Simulation summary

tetragonal Ru5 Ti1 V4 (No. 123) was studied in r²SCAN, where its bulk modulus equals 243 GPa.